{"compound": "TaNb2Mo5", "space_group": "I4/mmm", "system": "neutral Mo_Nb defect, 32-atom simulation cell", "method": "r²SCAN", "DOS near EF (about ±0.4 eV) [states/eV per atom]": 0.528}
{"compound": "TiCoSi", "space_group": "P-62m", "system": "Mg_Ti defect, with 11.1% magnesium", "method": "BEEF-vdW", "DOS near EF (about ±0.4 eV) [states/eV per atom]": 0.707}
{"compound": "YPt3As", "space_group": "I4mm", "method": "HSE", "DOS near EF (about ±0.4 eV) [states/eV per atom]": 0.334}
{"compound": "Sc3C2", "space_group": "P-3m1", "system": "S_C defect, 1-in-14 replacement", "method": "v2-sregTM", "DOS near EF (about ±0.4 eV) [states/eV per atom]": 0.445}
{"compound": "TiNbWRu", "space_group": "Pmmm", "system": "neutral Ru vacancy, 32-atom cell", "method": "HSE", "DOS near EF (about ±0.4 eV) [states/eV per atom]": 0.607}
{"compound": "Ru3P2", "space_group": "P-3m1", "system": "neutral Ru_P defect, 30-atom simulation cell", "method": "r²SCAN", "DOS near EF (about ±0.4 eV) [states/eV per atom]": 0.544}
{"compound": "Sr2Ir4ZnSn3", "space_group": "P-4m2", "system": "neutral Sn vacancy (4-fold site), 30-atom cell", "method": "HSE", "DOS near EF (about ±0.4 eV) [states/eV per atom]": 0.390}
{"compound": "Sr2N2I", "space_group": "C2/c", "method": "HSE", "DOS near EF (about ±0.4 eV) [states/eV per atom]": 0.172}